crystal  space group  functional  result
AuGa  Pnma  r2SCAN meta-GGA  N(EF) with SOC 0.24 per eV per atom
Mg2Pt5Si  Pbam  r2SCAN meta-GGA  N(EF) with SOC 0.15 per eV per atom; cohesive energy Ec including the spin-orbit interaction 5.01 eV per atom
Ba2ScWO6  R-3m  r2SCAN+U shifted to the HSE06 gap  computed energy difference ΔE (absorption onset minus band gap) 0.58 eV; energy at which direct absorption first reaches 10 per micrometre 1.30 eV; optical absorption coefficient for vertical transitions at a wavelength of 589 nm 1.6 per μm; ideal PCE at 0.5 μm absorber thickness (direct transitions only) 11.1 %
YZrGa3  Cmcm  r2SCAN meta-GGA  unscreened free-carrier plasma energy ħω_p 3.34 eV; unscreened plasma energy (minimum over polarisation directions) 1.96 eV; first (lowest) plasmon energy 14.57 eV; total solar absorptance of an opaque surface 49 %; visible light transmission (VLT) through a 10 nm film 30 %; width of the hyperbolic region 0.00 eV